First-principles data

1. amorphous indium gallium zinc oxide with an atomic ratio of In:Ga:Zn = 1:3:2, hydroxyl's O at interstitial H (charge -1; with two electrons trapped on metals): HSE06 ΔSCF on r²SCAN geometries (remark: a learned potential made the glass; some sites may ionize in a larger cell; some sites include a lasting rearrangement of the glass; most sites are probably less stable than at charge +1) 1σ scatter in ΔEB(O 1s) over 21 sites 0.47 eV
2. the aqueous cleavage of the Si-O bond of Si(OSiH3)(OH)2-OSiH3 (a cluster model of SiO2) by water, 3 further explicit waters, in pure water, associative path: DLPNO-CCSD(T)/CBS//B3LYP-D4 plus ωB97M-V/SMD solvation (remark: this method missed its lab check; in ωB97M-V/SMD it lies below a neighboring minimum, so is no barrier from that side) G_rel of the 1st TS (forming Si–O bond, 25 °C, zero at separated reactants) 56.2 kJ/mol, ΔG(TS2, 2 H transfers) vs. separated reactants at 25 °C 98.8 kJ/mol, G(TS3, H transfer) − G(isolated reactants) at 25 °C 88.4 kJ/mol, fourth transition-state free energy with respect to infinitely separated reactants (silicon–oxygen bond cleavage, 25 °C) 83.4 kJ/mol
3. ZrSi2 (Cmcm): RPBE + Boltzmann transport (remark: the same calculation in r2SCAN missed its lab check) ρph along the a axis at 295 K 15.4 micro-ohm cm, electron-phonon resistivity at 295 K along [010] 37.3 micro-ohm cm, c-axis phonon-limited resistivity at 295 K 13.0 micro-ohm cm, ρph,avg at 295 K (average over directions) 17.8 micro-ohm cm
4. GaN (gallium mononitride), La_Ga defect: HSE06 hybrid DFT (remark: a charge may not be stable) highest stable charge q 1 e, lowest stable charge state 0.00 e
5. amorphous In-Ga mixed oxide with a molar In-to-Ga ratio of 1:2, O atom (bonded to 2 In and 1 Ga; 3.54 Å from the defect) at interstitial H (charge -1; as H on metal; nearest metals Ga at 1.8 Å, In at 1.9 Å, In at 2.7 Å, Ga at 2.9 Å and Ga at 3.4 Å): r2SCAN meta-GGA (remark: such values missed their lab check; a learned potential made the glass; usually not the lowest form at this charge) electric quadrupole coupling constant C_Q of the O-17 nucleus 5.57 MHz, asymmetry parameter η of the electric field gradient tensor 0.25
6. bare Mo(110), C atom (bonded to 3 H and Al, and to Mo of the surface) of intact adsorbed AlMe2(OiPr), coverage 0.89 per nm²: r²SCAN ΔSCF on r²SCAN+rVV10 geometries (remark: its lab check passed, but had no case like this; at best metastable, as a reacted form is lower) carbon 1s electron binding energy below the Fermi level after calibration against a single experimental peak 283.52 eV
7. BCl3 adsorbed on H-terminated Si(100)-(2×1) with one H per dimer atom, associative (non-dissociative) adsorption at 0.85 nm⁻²: r²SCAN+rVV10 nearest nonbonded approach of adsorbate B to surface H 2.57 angstrom, largest adsorption-induced change in B-Cl bond length 0.004 angstrom
8. NaAlGe (P4/nmm), crystal structure from r2SCAN: r2SCAN meta-GGA Fermi velocity averaged over the Fermi surface 4.53 ×10⁵ m/s
9. amorphous SiO2 surface at a coverage of 4.1 OH per nm², surface O atom (bonded to Si, and to Hf of the adsorbate; 0.2 Å below the adsorbate-free surface's top heavy atom; one of 3 alike) beside the adsorbed product of the step O-H* + (O)2Hf(NEtMe)2* → (O)3Hf(NEtMe)* + HNEtMe (earlier: Hf(NEtMe)4 binds at O-H and loses NEtMe as HNEtMe, then the grafted group loses NEtMe as HNEtMe to another O-H), adsorbed at an areal density of 0.69/nm²: r²SCAN ΔSCF on r²SCAN+rVV10 geometries (remark: its lab check passed, but had no case like this; one small patch, and a learned potential made the glass; the surface is metastable, as it has a lower form; the product may have lower forms) O 1s core-level binding energy (CLBE, from the surface's pre-adsorption vacuum level, aligned to one measured peak) 536.95 eV, O 1s core-level shift with respect to the substrate line -1.26 eV, initial-state component of the O 1s binding energy shift with respect to the substrate line -0.77 eV, final-state component of the O 1s CLS (referenced to the substrate line) -0.49 eV
10. ZnMe2 adsorbed on amorphous InGaZnO4 with 6.9 OH per nm², associative (non-dissociative) adsorption at 0.86 nm⁻²: rev-vdW-DF2//r²SCAN+rVV10 (remark: not checked against measurements; one small patch, and a learned potential made the glass; the surface is metastable, as it has a lower form) Ead (negative values indicate attraction to the surface) -0.70 eV
11. cubic aluminum monophosphide, Ni_Al defect, using elemental reference phases for the atomic chemical potentials: r²SCAN with HSE06 band edges (remark: not checked against measurements) E_form (EF at midgap) 2.46 eV, energetically most favorable charge state, Fermi level halfway between VBM and CBM 0.00 e
12. multilayer WS2 with 4 layers arranged as AbA–BcB–CaC–AcA, anion positions in capital letters, lowest atomic plane first: rev-vdW-DF2 (remark: not checked against measurements) avg. ESP at layer 2 atoms minus avg. ESP at layer 1 atoms (bottom-up numbering) -52.3 mV, avg. ESP at layer 3 atoms minus avg. ESP at layer 2 atoms (bottom-up numbering) -61.2 mV, avg. ESP at layer 4 atoms minus avg. ESP at layer 3 atoms (bottom-up numbering) -8.9 mV
13. SiH3Cl adsorbed on amorphous HfO2 with 6.7 OH per nm², coverage 0.84 per nm², intact: rev-vdW-DF2//r²SCAN+rVV10 (remark: not checked against measurements; one small patch, and a learned potential made the glass; at best metastable, as a reacted form is lower in r2SCAN+rVV10) Ead (negative values indicate attraction to the surface) -0.45 eV
14. [Cu(C2H3N3)(H2O)5]2+ (solvent: water), octahedral, doublet, ligand bound by 1 ring N, protonated at ring N; ligand, in any protonation state: 1,2,3-triazole: ωB97M-V/SMD//B3LYP-D4 with no outer waters Cu partial atomic charge (IAO) 1.45 e, intrinsic atomic orbital charge on the 1,2,3-triazole ligand 0.19 e, mean q_IAO per H₂O ligand 0.07 e, partial charge on the most positive H atom from intrinsic atomic orbital analysis 0.442 e, Cu spin population 0.79
15. gas-phase reaction AsH2(CF3) → AsH + CHF3: transition-state theory on ωB97M(2)//PBE0-D3(BJ) (remark: not checked against measurements; the products need a change of spin) log10 of the HPL rate constant k∞ in s⁻¹ at 200 °C -14.6, log10 of the HPL rate constant k∞ in s⁻¹ at 300 °C -9.7, log10 of the HPL rate constant k∞ in s⁻¹ at 400 °C -6.2
16. an isolated pair of neutral Te and Ir atoms, lowest electronic state found, relative to the separate atoms: scalar-relativistic ωB97M-V (remark: not checked against measurements) energy relative to the separated atoms at R = 0.4 Å 8605.0 eV, energy relative to the separated atoms at R = 0.45 Å 5982.9 eV, energy relative to the separated atoms at R = 0.5 Å 4305.9 eV, energy relative to the separated atoms at R = 0.6 Å 2393.8 eV, energy relative to the separated atoms at R = 0.7 Å 1379.4 eV, energy relative to the separated atoms at R = 0.8 Å 817.7 eV